Computed values

| Formula | Case | Functional | Remark | Splitting energy into 3-atom + 2-atom adsorbed clusters [eV] |
|---|---|---|---|---|
| iron cluster containing 5 atoms, supported on titanium(0001) | putative global minimum, unreacted with the surface | DFT-PBEsol | the same calculation in r2SCAN+rVV10 missed its lab check; includes a change of the slab's own moment; a larger cell may hold a lower, longer shape; rests on an intact structure that is metastable against reacting with the surface; the program warned about an electronic state; the slab's magnetism may be an artefact; its magnetic state differs between methods | 0.46 |